methylated amorphous SiO2 (a model of SiOCH), with 2.8 Si-CH3 and 1.4 OH per nm², inhibitor layer of acetylacetone (enol) (bound by Hacac + OH* → C5H7O2* + H2O), 1.45 nm² cell by rev-vdW-DF2//r2SCAN+rVV10 (remark: r2SCAN+rVV10 missed its lab check on layers' densities and losses; another form might fill its gaps; one patch of a glass that a learned potential made; the slab may have a lower form; this layer may not form) → incremental reaction energy per molecule from 0 to 0.7 molecules per nm² 0.04 eV, incremental reaction energy per molecule from 0.7 to 1.4 molecules per nm² 1.33 eV
bare copper(111), inhibitor layer of (diethylamino)trimethylsilane (bound by SiMe3(NEt2) → SiC7H18N* + ½ H2), 1.48 nm² surface unit cell by RPBE//r2SCAN+rVV10 (remark: r2SCAN+rVV10 missed its lab check on layers' densities and losses; this layer may not form) → incremental reaction energy per molecule from 0 to 0.7 molecules per nm² 1.19 eV